Computed values

diamond cubic Si (space group Fd-3m), Ga on Si's site next to Zn on Si's site, charge 0, spin 1/2, about Cs symmetry, nucleus: Si with 4 Si at 2.35 to 2.36 Å, 3.8 Å from the atom with the most spin, mean of 2 alike
functional: DD-PBE0 on HSE06 geometries
remark: probably depends on the cell's size; the isotropic part lacks core polarization
isotropic hyperfine interaction with the ²⁹Si nucleus: -5.22 MHz
anisotropic ²⁹Si hyperfine constant b (A∥ = a + 2b): -3.48 MHz